Q: What does RPBE on rescaled r2SCAN geometries give for carbon trapped by the boron vacancy in hafnium diboride (HfB$_{2}$) (P6/mmm, no. 191) (C next to 3 B) (remark: not checked against measurements)?
A: The binding energy of interstitial C to the vacancy (positive if they attract, without zero-point energy) is 5.73 eV and the binding energy of interstitial C to the vacancy (positive if they attract, with zero-point energy from r2SCAN) is 5.78 eV.

Task: estimate the RPBE on rescaled r2SCAN geometries result for carbon trapped by the silicon vacancy in niobium disilicide (NbSi$_{2}$) (P6$_{2}$22, no. 180) (C next to 3 Si) (remark: not checked against measurements).
Answer: binding energy of interstitial C to the vacancy (positive if they attract, without zero-point energy) 1.69 eV and binding energy of interstitial C to the vacancy (positive if they attract, with zero-point energy from r2SCAN) 1.68 eV

Q: What does PBEsol on rescaled r2SCAN geometries give for carbon trapped by the molybdenum vacancy in molybdenum mononitride (MoN) (Pnma, no. 62) (C next to 1 N, host N displaced off the lattice sites) (remark: not checked against measurements)?
A: The binding energy of interstitial C to the vacancy (positive if they attract, without zero-point energy) is 0.84 eV and the binding energy of interstitial C to the vacancy (positive if they attract, with zero-point energy from r2SCAN) is 0.83 eV.